{"formula": "Sr2CoH6", "sg": "Fm-3m", "xc": "DFT-r2SCAN", "largest atomic moment [μB]": 0.52, "magnetisation [T]": 0.00, "size of the spin polarisation at Fermi level [%]": 0.0, "lead of parallel spins over the best other order [meV per magnetic atom]": -29.5}
{"formula": "ZrV2H3", "sg": "R-3", "xc": "DFT-r2SCAN", "remark": "the magnetic order is undecided", "largest atomic moment [μB]": 0.46, "magnetisation [T]": 0.00, "size of the spin polarisation at Fermi level [%]": 0.0, "lead of parallel spins over the best other order [meV per magnetic atom]": -3}